At the RPBE level, rutile-type NiF2 (remark: not the ground state; without LO-TO splitting) shows a highest zone-center phonon of 469 cm⁻¹.